O₃RbW (Pm3̄m, No. 221) was studied in PBE (remark: doubtful), where its density of states within about 0.2 eV of the Fermi level equals 0.208 states/eV per atom.

C₄PdPtRb₄ (P3̄m1, No. 164) (-3% (0001) biaxial strain) was studied in PBE0@PBE, where its calculated smallest direct gap equals 3.166 eV.